compound	space group	system	theory	remark	result
Ag₄SiO₄ (silver orthosilicate)	P4₂/n	vacant Si site, in equilibrium with the phases into which the crystal would decompose	r2SCAN with HSE06 band edges	further charges may be stable	charge-state +1 formation energy (E_F at the VB maximum) 3.40 eV; charge-state 0 formation energy (E_F at the VB maximum) 4.13 eV; charge-state -1 formation energy (E_F at the VB maximum) 4.96 eV; charge-state -2 formation energy (E_F at the VB maximum) 5.50 eV; charge-state -3 formation energy (E_F at the VB maximum) 7.20 eV; charge-state -4 formation energy (E_F at the VB maximum) 9.64 eV
(100)-oriented CaYAuTe₃ surface	P2₁/m	terminated by Te over Au, from the bulk band edges	HSE06	-	electron affinity χ 4.96 eV
GaP (gallium(III) phosphide)	-	migration of the Cl interstitial, zinc-blende, +1 charge state	RPA+ on r2SCAN's orbitals	not checked against measurements	migration energy barrier for 3D percolation 1.26 eV
Sr3Ag2Al7	R-3m	(10-11) surface, ending in half a plane of Sr over Al, Sr and Ag	r2SCAN	-	surface energy 0.85 J/m2